First-principles data

r2SCAN+rVV10 predicts that 1L SnSiSeTe (SnS-type, top Si/Te, bottom Sn/Se) (coherent P → −P switching at fixed lattice parameters, s the all-atom path length) (remark: not checked against measurements; the gap closes away from the polar form, so it's sensitive to the k-mesh) has an E(s = 0.07 Å) − E_initial of 4.8 meV per 4-atom cell, an E(s = 0.18 Å) − E_initial of 33.2 meV per 4-atom cell, an E(s = 0.25 Å) − E_initial of 62.9 meV per 4-atom cell, an E(s = 0.35 Å) − E_initial of 99.0 meV per 4-atom cell, an E(s = 0.43 Å) − E_initial of 119.2 meV per 4-atom cell and an E(s = 0.53 Å) − E_initial of 128.5 meV per 4-atom cell.